Simulation summary

Al2Ru3Mo(101) surface in No. 123, 8.5-Å-thick slab | GGA-PBEsol | density of electronic states g(E) within roughly 0.2 eV on either side of the Fermi level 0.754 states/eV per atom
ZnCu3Ca2(10-10) surface in No. 194, 9.2-Å-thick slab | HSE06 (remark: doubtful) | density of electronic states g(E) within roughly 0.2 eV on either side of the Fermi level 0.397 states/eV per atom
In3Pd2, (100) film, thickness: approx. 11 Å | GGA-PBEsol (remark: doubtful) | density of electronic states g(E) within roughly 0.2 eV on either side of the Fermi level 0.436 states/eV per atom
SnAg2Ca(100) surface in No. 59, 12.2-Å-thick slab | GGA-PBEsol | density of electronic states g(E) within roughly 0.2 eV on either side of the Fermi level 0.369 states/eV per atom
AlCu3Ag4(11-20) surface in No. 160, 5.6-Å-thick slab | GGA-PBEsol (remark: doubtful: the k-mesh, or the interpolation on it, may be too coarse) | density of electronic states g(E) within roughly 0.2 eV on either side of the Fermi level 0.311 states/eV per atom
L21 InPd2Sc | HISS | density of electronic states g(E) within roughly 0.2 eV on either side of the Fermi level 0.376 states/eV per atom | ⟨vF⟩ 8.650 10⁵ m/s
Al2Ga2Eu(100) surface in No. 139, 6.3-Å-thick slab | HSE06 | density of electronic states g(E) within roughly 0.2 eV on either side of the Fermi level 0.363 states/eV per atom | largest single-site spin moment (m_max) 7.017 μ_B
GaAu2Sr(11-20) surface in No. 194, 11.3-Å-thick slab | HSE06 (remark: doubtful) | density of electronic states g(E) within roughly 0.2 eV on either side of the Fermi level 0.508 states/eV per atom
HfAgGe2 in P4/nmm, (101) surface, 3.6 Å film | r²SCAN+rVV10 | density of electronic states g(E) within roughly 0.2 eV on either side of the Fermi level 0.587 states/eV per atom
Ni3CoFe3 in No. 160 | GGA-PBEsol | density of electronic states g(E) within roughly 0.2 eV on either side of the Fermi level 1.083 states/eV per atom | spin polarization near the Fermi level -46.04 % | largest single-site spin moment (m_max) 2.466 μ_B
WNi2Cu in P4/mmm, (110) surface, 7.5 Å film | LDA | density of electronic states g(E) within roughly 0.2 eV on either side of the Fermi level 0.680 states/eV per atom
Pt8Ta(110) surface in No. 139, 5.9-Å-thick slab | r²SCAN | density of electronic states g(E) within roughly 0.2 eV on either side of the Fermi level 0.875 states/eV per atom
B19 PtV | HSE06 | density of electronic states g(E) within roughly 0.2 eV on either side of the Fermi level 0.768 states/eV per atom | ⟨vF⟩ 4.286 10⁵ m/s
AlCu6Co in No. 166 | HSE06 | density of electronic states g(E) within roughly 0.2 eV on either side of the Fermi level 0.242 states/eV per atom | spin polarization near the Fermi level -1.12 % | largest single-site spin moment (m_max) 1.978 μ_B
Zr2CrN3 in Immm | LDA | density of electronic states g(E) within roughly 0.2 eV on either side of the Fermi level 0.311 states/eV per atom | spin polarization near the Fermi level -7.67 % | largest single-site spin moment (m_max) 2.750 μ_B
Mg4Pt2Ga3 in C2/m, (110) surface, 8.1 Å film | EV93 | density of electronic states g(E) within roughly 0.2 eV on either side of the Fermi level 0.483 states/eV per atom
IrFeYSi2(100) surface in No. 119, 8.0-Å-thick slab | GGA-PBEsol | density of electronic states g(E) within roughly 0.2 eV on either side of the Fermi level 0.749 states/eV per atom | spin polarization near the Fermi level -30.87 % | largest single-site spin moment (m_max) 1.908 μ_B
Sr3YZn4 in P4/mmm, (110) surface, 10.6 Å film | vdW-DF-C09 | density of electronic states g(E) within roughly 0.2 eV on either side of the Fermi level 0.800 states/eV per atom
AlCo2Ir(110) surface in No. 123, 9.2-Å-thick slab | r²SCAN+rVV10 | density of electronic states g(E) within roughly 0.2 eV on either side of the Fermi level 0.582 states/eV per atom | spin polarization near the Fermi level -42.19 % | largest single-site spin moment (m_max) 1.832 μ_B
Mg3Pd, (11-20) film, about 12 Å thick, with Li for the outermost Mg | HSE06 (remark: doubtful) | density of electronic states g(E) within roughly 0.2 eV on either side of the Fermi level 0.358 states/eV per atom
HfIr8 in I4/mmm, (110) surface, 11.6 Å film | HSE06 | density of electronic states g(E) within roughly 0.2 eV on either side of the Fermi level 0.950 states/eV per atom
Co4FeGe, (100) film, with a thickness of about 15 Å, orientation given in the ordered crystal's own axes | LDA | density of electronic states g(E) within roughly 0.2 eV on either side of the Fermi level 1.244 states/eV per atom | spin polarization near the Fermi level -51.65 % | largest single-site spin moment (m_max) 2.307 μ_B
ZrYGe(001) surface in No. 139, 7.9-Å-thick slab | HSE12s | density of electronic states g(E) within roughly 0.2 eV on either side of the Fermi level 0.854 states/eV per atom
Ti7Nb3, (100) film, about 13 Å thick (on the ordered crystal's own axes), with Ta for the outermost Ti | HISS | density of electronic states g(E) within roughly 0.2 eV on either side of the Fermi level 1.027 states/eV per atom